First-principles data

Within DFT (r2SCAN), ZnPt3Y2Si4 (P-4m2, No. 115) is found to have a reflectance (450 nm) of 42 %, a reflectance (550 nm) of 40 %, a reflectance (633 nm) of 44 % and a reflectance (650 nm) of 45 %.
PbZnCa (P63mc, No. 186) was studied in DFT (r2SCAN), where its reflectance (450 nm) equals 67 %, its reflectance (550 nm) equals 69 %, its reflectance (633 nm) equals 61 % and its reflectance (650 nm) equals 59 %.
Within DFT (r2SCAN), SnZnPdRu (Pmmm, No. 47) is found to have a reflectance (450 nm) of 44 %, a reflectance (550 nm) of 42 %, a reflectance (633 nm) of 47 % and a reflectance (650 nm) of 48 %.
BaSb2 (P21/m, No. 11) was studied in r2SCAN+rVV10, where its reflectance (450 nm) equals 44 %, its reflectance (550 nm) equals 41 %, its reflectance (633 nm) equals 41 % and its reflectance (650 nm) equals 40 %.
CuPd4Ca2Sb3 (P-4m2, No. 115) was studied in DFT (r2SCAN), where its reflectance (450 nm) equals 45 %, its reflectance (550 nm) equals 49 %, its reflectance (633 nm) equals 52 % and its reflectance (650 nm) equals 52 %.
Within DFT (r2SCAN), Sn5AsP4 (Immm) is found to have a reflectance (450 nm) of 71 %, a reflectance (550 nm) of 69 %, a reflectance (633 nm) of 62 % and a reflectance (650 nm) of 61 %.
PdYSb (P63mc, No. 186) was studied in DFT (r2SCAN), where its reflectance (450 nm) equals 50 %, its reflectance (550 nm) equals 46 %, its reflectance (633 nm) equals 45 % and its reflectance (650 nm) equals 45 %.
GaCuFe2 (P4/mmm, No. 123) was studied in DFT (r2SCAN), where its reflectance (450 nm) equals 53 %, its reflectance (550 nm) equals 56 %, its reflectance (633 nm) equals 57 % and its reflectance (650 nm) equals 57 %.
Within r2SCAN+rVV10, ZrTeSe (C2/m, No. 12) is found to have a reflectance (450 nm) of 24 %, a reflectance (550 nm) of 42 %, a reflectance (633 nm) of 49 % and a reflectance (650 nm) of 49 %.
TaWMo6 (P4/mmm) was studied in DFT (r2SCAN), where its reflectance (450 nm) equals 59 %, its reflectance (550 nm) equals 57 %, its reflectance (633 nm) equals 60 % and its reflectance (650 nm) equals 60 %.
Within DFT (r2SCAN), BaAu4Si2 (Cmmm) is found to have a reflectance (450 nm) of 55 %, a reflectance (550 nm) of 52 %, a reflectance (633 nm) of 50 % and a reflectance (650 nm) of 50 %.
Within DFT (r2SCAN), Ti2Fe3Zn (P63/mmc) is found to have a reflectance (450 nm) of 56 %, a reflectance (550 nm) of 58 %, a reflectance (633 nm) of 58 % and a reflectance (650 nm) of 58 %.